We ran r2SCAN on the barium titanium tin oxide Ba2TiSnO6 (P4/mmm) ((001) in-plane biaxial strain of +1%) and found that its lattice parameter along the a axis is 4.115 Å, its unit-cell edge length c is 8.061 Å, its calculated density is 6.535 g/cm3, its ⟨dNN⟩ is 2.180 Å, its shortest O–neighbor distance in the first coordination shell is 1.944 Å and its distance from oxygen to the furthest atom in its first coordination sphere is 2.087 Å. When LiGaSSe (P3m1) ((0001) in-plane biaxial strain of +1%) is calculated with PBE+D3(BJ), the lattice parameter along the a axis is 3.901 Å, the unit-cell edge length c is 12.88 Å, the calculated density is 3.673 g/cm3, the ⟨dNN⟩ is 2.407 Å, the shortest Ga–neighbor distance in the first coordination shell is 2.453 Å and the distance from gallium to the furthest atom in its first coordination sphere is 2.511 Å.